Simulation summary

When the gas-phase protolysis Ir(acac)(CO)2 + HCOOH → Ir(HCOO)(CO)2 + Hacac (Hacac: acetylacetone (enol), acac: acetylacetonate) is calculated with ωB97M-V//ωB97X-D3(BJ) (remark: this method missed its lab check on activation energies; the saddle lies below the separated products; a lower saddle may exist), the enthalpy barrier at 298 K with respect to the free reactants on the singlet potential energy surface is 28.0 kJ mol⁻¹.
We ran PBE0-D3(BJ) on the gas-phase reaction PEt3 + NH3 → PEt2(NH2) + C2H6 (remark: not checked against measurements; the barrier from the reactants' complex may be much higher) and found that its single-step enthalpy barrier at 298 K from separated reactants is 274.8 kJ mol⁻¹ and its entropy of the transition state relative to the separated reactants at 298 K and 1 bar, single step is -153 J/(mol K).
We ran ωB97M-V//PBE0-D3(BJ) on the gas-phase reaction CH3CH(CH3)NCHCH3 → CH3CHCH2 + CH3CHNH (remark: this method missed its lab check on main-group barriers) and found that its ΔH‡ at 298 K for one step is 289.9 kJ mol⁻¹.
When the gas-phase reaction Y(iPr)3 → YH(iPr)2 + propene is calculated with PBE0-D3(BJ) (remark: not checked against measurements; the saddle lies below the separated products), the enthalpy of activation, ΔH‡, at T = 298 K for one step is 57.9 kJ mol⁻¹ and the Δ‡S (one step, 298 K, 1 bar) is -19 J/(mol K).
When the homogeneous gas reaction TiF₄ + SiH₃ → TiF₃ + SiH₃F (abstraction route) is calculated with r2SCAN-D4//ωB97X-D3(BJ) (remark: the same calculation in ωB97M-V missed its lab check on activation energies), the enthalpy of the doublet transition state relative to the separated reactants at 298 K is 19.7 kJ mol⁻¹.
When the gas-phase reaction As(NEt2)3 + H2O → As(NEt2)2(OH) + HNEt2 is calculated with ωB97M-V//PBE0-D3(BJ) (remark: not checked against measurements; the barrier from the reactants' complex may be much higher), the single-step enthalpy barrier at 298 K from separated reactants is 68.0 kJ mol⁻¹, the apparent Gibbs free energy barrier of the single step at 298 K and 1 bar, relative to infinitely separated reactants is 119 kJ mol⁻¹, the apparent Gibbs free energy barrier of the single step at 500 K and 1 bar, relative to infinitely separated reactants is 152 kJ mol⁻¹ and the apparent Gibbs free energy barrier of the single step at 700 K and 1 bar, relative to infinitely separated reactants is 185 kJ mol⁻¹.
We ran ωB97M(2)//PBE0-D3(BJ) on the gas-phase reaction RhCp(C2H4)2 + NH3 → Rh(NH2)(C2H4)2 + CpH (remark: not checked against measurements; the saddle lies below the separated products; the barrier from the reactants' complex may be much higher) and found that its single-step enthalpy barrier at 298 K from separated reactants is 177.7 kJ mol⁻¹.
When the gas-phase abstraction TiCl4 + SiCl3 → TiCl3 + SiCl4 is calculated with r2SCAN-D4//ωB97X-D3(BJ) (remark: the same calculation in ωB97M-V missed its lab check on activation energies), the enthalpy of the doublet transition state relative to the separated reactants at 298 K is 1.6 kJ mol⁻¹.
When the gas-phase reaction AlMeCl2 + NH3 → AlCl2(NH2) + CH4 is calculated with CCSD(T)//PBE0-D3(BJ) (remark: not checked against measurements; the barrier from the reactants' complex may be much higher), the single-step enthalpy barrier at 298 K from separated reactants is 17.6 kJ mol⁻¹.
When the gas-phase reaction TaCl4(NiPr2) → TaCl4(NHiPr) + propene is calculated with PBE0-D3(BJ) (remark: not checked against measurements), the enthalpy of activation, ΔH‡, at T = 298 K for one step is 199.9 kJ mol⁻¹ and the Δ‡S (one step, 298 K, 1 bar) is 19 J/(mol K).
We ran r2SCAN+rVV10//PBE0-D3(BJ) on the gas-phase reaction Mo(CH2CHCH2)4 → Mo(CH2CHCH2)2(CH2CHCH) + CH3CHCH2 (remark: the same calculation in ωB97M-V missed its lab check on main-group barriers) and found that its ΔH‡ at 298 K for one step is 220.4 kJ mol⁻¹.
We ran ωB97M(2)//PBE0-D3(BJ) on the gas-phase reaction TaCl4(NMe2) → TaHCl4 + MeN=CH2 (remark: not checked against measurements; the saddle lies below the separated products) and found that its enthalpy of activation, ΔH‡, at T = 298 K for one step is 180.0 kJ mol⁻¹.